Simulation summary

crystal  symmetry  method  result
Zn₆S₅Se  No. 156  r2SCAN  CBM effective mass 0.19 m_0
AgAuBi2  Immm  PBEsol+D3(BJ)  electronic DOS in a window of about ±0.2 eV centered on the Fermi energy 0.473 states/eV per atom; average Fermi velocity 7.487 10⁵ m/s